Task: estimate the GGA-PBE result for perovskite LaInO3 (+1.5% strain along the [010] axis, no transverse cell relaxation).
Answer: energy relative to the unstrained cell 1.487 meV/atom and uniaxial stress, positive in tension 2.509 GPa

Task: estimate the PBE+D3(BJ) result for a sheet of C.
Answer: work function 4.25 eV

Q: What does optB88-vdW give for tetragonal AgBiOTe in P4/nmm, tetragonal (remark: doubtful: the gap is so narrow that the bands may be crossed or inverted)?
A: The computed smallest direct gap is 0.479 eV.

Task: estimate the MACE-MPA-0+D3(BJ) (machine-learned potential) result for a 2D sheet of InGaS2.
Answer: lowest optical phonon at the zone centre (negative if imaginary) 59.02 cm⁻¹

Task: estimate the r²SCAN+rVV10 result for tetragonal Ba2PbSnO6 in P4/mmm, tetragonal.
Answer: density of states within about 0.2 eV of the Fermi level 0.183 states/eV per atom

Task: estimate the PET-MAD-S 1.6 (machine-learned potential) result for Mg2PCl in P3m1 (remark: without LO-TO splitting).
Answer: top optical phonon 352 cm⁻¹

Task: estimate the DFT-LDA result for tetragonal CdHgBr4 in P-4m2, tetragonal (+0.75% equibiaxial strain in (001)).
Answer: volume 30.3 Å³ per atom

Q: What does GGA-PBE give for orthorhombic TaNbW2Si8 in Cmm2, orthorhombic (Cmm2 site ordering, fraction of unlike pairs = 25%)?
A: The computed band gap is 0.00 eV.

Task: estimate the GGA-PBEsol result for tetragonal WS3 in P4/ncc, tetragonal.
Answer: computed smallest direct gap 0.927 eV

Task: estimate the GGA-PBEsol result for tetragonal SrSnTi2O6 in P4/mmm, tetragonal.
Answer: energy of formation -2.75 eV per atom

Task: estimate the SevenNet-0 (machine-learned potential) result for monoclinic CdZn5S3Se3 in Cm, monoclinic (-1.5% equibiaxial strain in (001)).
Answer: volume 22.5 Å³ per atom

Task: estimate the GGA-PBE result for monoclinic In8P5As3 in Pm, monoclinic.
Answer: energy of formation -0.22 eV per atom

Task: estimate the DFT-LDA result for hexagonal MoSeTe in P-6m2, hexagonal (-3% equibiaxial strain in (0001)).
Answer: energy relative to the unstrained cell 26.03 meV/atom and mean in-plane stress, positive in tension -6.732 GPa

Task: estimate the DFT-LDA result for monoclinic Zn4Se3Te in Cm, monoclinic (+2% axial strain in the [010] direction).
Answer: volume 23.3 Å³ per atom

Task: estimate the DFT-LDA result for tetragonal Sr2HfSnO6 in I4/m, tetragonal.
Answer: energy of formation -3.24 eV per atom

Q: What does GGA-PBEsol give for hexagonal Ca3VCAs2 in P-6m2, hexagonal?
A: The density of states within about 0.2 eV of the Fermi level is 0.575 states/eV per atom, the spin polarisation near the Fermi level is 23.67 % and the largest spin moment on one atom is 1.881 μB.

Task: estimate the r²SCAN+rVV10 result for L12 YPt3.
Answer: lowest optical phonon at the zone centre (negative if imaginary) 121.4 cm⁻¹

Task: estimate the GGA-PBEsol result for cubic Na2TaVO6 in Fm-3m, cubic (12 GPa).
Answer: lowest optical phonon at the zone centre (negative if imaginary) -215.1 cm⁻¹

Q: What does GGA-PBE give for Zr3TiN4 in Pmmm (+1.6% biaxial strain in the (010) plane)?
A: The lattice constant a is 3.249 Å, the lattice constant b is 4.495 Å, the lattice constant c is 6.497 Å, the density is 6.609 g/cm³, the mean distance to the nearest neighbour is 2.247 Å and the shortest distance from Zr to its first shell of neighbours is 2.247 Å.

Q: What does BLYP give for orthorhombic ZrTi3Si2Ge2 in Pmm2, orthorhombic?
A: The volume is 17.5 Å³ per atom.

Task: estimate the GGA-PBEsol result for tetragonal MgCdTe2 in P-4m2, tetragonal (+1.2% axial strain in the [001] direction).
Answer: volume 33.9 Å³ per atom

Q: What does GGA-PBEsol give for Ag6TeSe5 in P3m1?
A: The lattice constant a is 4.296 Å, the lattice constant c is 18.68 Å, the density is 6.505 g/cm³, the mean distance to the nearest neighbour is 2.536 Å, the shortest distance from Ag to its first shell of neighbours is 2.549 Å and the longest distance from Ag to its first shell of neighbours is 2.708 Å.

Task: estimate the r²SCAN result for rhombohedral LaY4N5 in R-3m, rhombohedral (-1% equibiaxial strain in (0001)).
Answer: volume 15.2 Å³ per atom

Q: What does PBE0@PBE give for hexagonal GeSiO4 in P6_3, hexagonal (3 GPa)?
A: The computed band gap is 7.01 eV.